Crystal & Space group & Case & Method & net magnetization [μB/atom] \\
\hline
tetragonal Gd$_{2}$NiAl$_{4}$Si$_{2}$ & I4/mmm & - & PBEsol+SOC & 1.55 \\
monoclinic SrCr$_{2}$O$_{5}$ & P2$_{1}$/m & on the lattice of SrV2O5 & DFT (r2SCAN) & 0.05 \\
CmCl3 & P63/m & +3.6% shear strain between [11-20] and [1-100] & PBEsol+U & 1.75 \\
rhombohedral Ba$_{6}$Ni$_{5}$O$_{15}$ & R32 & at 9 GPa & hybrid DFT (HSE06) & 0.08 \\
hexagonal UIr$_{3}$B$_{2}$ & P6/mmm & +1.5% uniaxial strain along [0001], other dimensions held & OFR2 & 0.34 \\
Pd$_{2}$Si$_{2}$U & I4/mmm & +3.6% biaxial strain in the (001) plane, other dimensions held & DFT (r2SCAN) & 0.00 \\
CuNiO2 & C2/m & spins 120° spiral & hybrid DFT (HSE06) & 0.00 \\
cubic MnCo & Pm$\bar{3}$m & +4.5% uniaxial strain along [001], other dimensions held & DFT (LDA) & 1.97 \\